Simulation summary

NiAs-type CuSn in No. 194 by phonons alone in r²SCAN, at 300 K → electron mean free path λ at room temperature (r2SCAN) 16.1 nm
ScSn in No. 141 by phonons alone in r²SCAN, at 300 K → electron mean free path λ at room temperature (r2SCAN) 14.8 nm